Computed values

Ca2PdAu3Ga4 (P-4m2)
functional: DFT-r2SCAN
width of hyperbolic range: 0.00 eV
mean interband ε2 from 800 to 2500 nm: 46

InGa3 (P63/mmc)
functional: DFT-r2SCAN
width of hyperbolic range: 0.00 eV
mean interband ε2 from 800 to 2500 nm: 96

hexagonal holmium nickel phosphide (Ho2Ni12P7) (P-6)
functional: DFT-r2SCAN
width of hyperbolic range: 0.00 eV
mean interband ε2 from 800 to 2500 nm: 41

Sr2Ir4ZnGa3 (P-4m2)
functional: DFT-r2SCAN
width of hyperbolic range: 0.00 eV
mean interband ε2 from 800 to 2500 nm: 34

tetragonal Ta-Nb-In compound Ta2Nb3In (P4/mmm)
functional: DFT-r2SCAN
width of hyperbolic range: 0.00 eV
mean interband ε2 from 800 to 2500 nm: 51

tetragonal Sr-Ca-Zn compound SrCaZn (P4/nmm)
functional: DFT-r2SCAN
width of hyperbolic range: 0.00 eV
mean interband ε2 from 800 to 2500 nm: 25

tetragonal Ni5GeTe2 (I4/mmm)
functional: r²SCAN+rVV10
width of hyperbolic range: 0.00 eV
mean interband ε2 from 800 to 2500 nm: 34

orthorhombic Au-In-Sn compound AuInSn2 (Cmcm)
functional: DFT-r2SCAN
width of hyperbolic range: 0.00 eV
mean interband ε2 from 800 to 2500 nm: 73

monoclinic Ni-Cu-Al compound Ni3Cu2Al2 (C2/m)
functional: DFT-r2SCAN
width of hyperbolic range: 0.00 eV
mean interband ε2 from 800 to 2500 nm: 37

orthorhombic Mg-Ag-Ga compound Mg6AgGa5 (Cmmm)
functional: DFT-r2SCAN
width of hyperbolic range: 0.00 eV
mean interband ε2 from 800 to 2500 nm: 43

L10 PtZn
functional: DFT-r2SCAN
width of hyperbolic range: 0.00 eV
mean interband ε2 from 800 to 2500 nm: 10

Sc5PdZn4 (P4/mmm)
functional: DFT-r2SCAN
width of hyperbolic range: 0.00 eV
mean interband ε2 from 800 to 2500 nm: 16

tetragonal calcium nickel cobalt oxide (Ca2NiCoO6) (I4/m)
functional: r²SCAN+U
width of hyperbolic range: 0.00 eV
mean interband ε2 from 800 to 2500 nm: 16

Ti3SbN (Cmcm)
functional: DFT-r2SCAN
width of hyperbolic range: 0.00 eV
mean interband ε2 from 800 to 2500 nm: 41

monoclinic Sc5SiS5 (C2/m)
functional: DFT-r2SCAN
width of hyperbolic range: 0.00 eV
mean interband ε2 from 800 to 2500 nm: 3.8

tetragonal Ca-Cu-Au-Al compound Ca2CuAu4Al3 (P-4m2)
functional: DFT-r2SCAN
width of hyperbolic range: 0.00 eV
mean interband ε2 from 800 to 2500 nm: 41

tetragonal Ba-La-Zn compound BaLaZn2 (P4/mmm)
functional: DFT-r2SCAN
width of hyperbolic range: 0.00 eV
mean interband ε2 from 800 to 2500 nm: 29

tetragonal yttrium rhodium copper silicide (Y2Rh5CuSi2) (P4/mbm)
functional: DFT-r2SCAN
width of hyperbolic range: 0.00 eV
mean interband ε2 from 800 to 2500 nm: 34

orthorhombic Sr-Ag-Zn compound Sr3Ag4Zn4 (Immm)
functional: DFT-r2SCAN
width of hyperbolic range: 0.00 eV
mean interband ε2 from 800 to 2500 nm: 40

orthorhombic Mn-Fe compound Mn3Fe5 (Cmmm)
functional: DFT-r2SCAN
width of hyperbolic range: 0.00 eV
mean interband ε2 from 800 to 2500 nm: 49

tetragonal Ba-Pd compound Ba2Pd (I41/amd)
functional: DFT-r2SCAN
width of hyperbolic range: 0.00 eV
mean interband ε2 from 800 to 2500 nm: 21

hexagonal Mn-Au-Zn compound MnAuZn4 (P6/mmm)
functional: DFT-r2SCAN
width of hyperbolic range: 0.00 eV
mean interband ε2 from 800 to 2500 nm: 43

orthorhombic Ta-Pt compound Ta8Pt (Fmmm)
functional: DFT-r2SCAN
width of hyperbolic range: 0.00 eV
mean interband ε2 from 800 to 2500 nm: 60

orthorhombic Nb-Zn-Sn compound Nb12Zn3Sn (Pmmm)
functional: DFT-r2SCAN
width of hyperbolic range: 0.00 eV
mean interband ε2 from 800 to 2500 nm: 56